We ran r²SCAN on TlInS (thallium indium sulfide) in No. 63 (ε$_{biax}$ = -2.4% in the (001) plane) and found that its lattice constant a is 3.868 Å, its lattice constant b is 13.58 Å, its lattice constant c is 6.212 Å, its density is 7.153 g/cm³, its mean distance to the nearest neighbour is 2.734 Å and its shortest distance from S to its first shell of neighbours is 2.578 Å.
When ordered Sn$_{0.125}$Si$_{0.875}$ in No. 121 (ε$_{biax}$ = -3% in the (001) plane) is calculated with r²SCAN, the lattice constant a is 5.410 Å, the lattice constant c is 11.38 Å, the density is 3.143 g/cm³, the mean distance to the nearest neighbour is 2.356 Å, the shortest distance from Sn to its first shell of neighbours is 2.531 Å and the longest distance from Sn to its first shell of neighbours is 2.531 Å.
When MgZnTe2 in R3m (-0.75% biaxial strain in the (0001) plane) is calculated with r²SCAN, the lattice constant a is 4.403 Å, the lattice constant c is 22.01 Å, the density is 4.651 g/cm³, the mean distance to the nearest neighbour is 2.682 Å, the shortest distance from Zn to its first shell of neighbours is 2.652 Å and the longest distance from Zn to its first shell of neighbours is 2.681 Å.
We ran r²SCAN on Cs2YScS4 in P-3m1 and found that its lattice constant a is 3.987 Å, its lattice constant c is 16.01 Å, its density is 3.978 g/cm³ and its mean distance to the nearest neighbour is 2.894 Å.